Calculated properties

## RhIr3 (Pm-3m)
r2SCAN meta-GGA results
real relative permittivity (n² − k²) at 633 nm: -26
imaginary part of the dielectric function at 633 nm: 39

## BaAg6Ge2 (P4/mmm)
r2SCAN meta-GGA results
real relative permittivity (n² − k²) at 633 nm: -3.8
imaginary part of the dielectric function at 633 nm: 17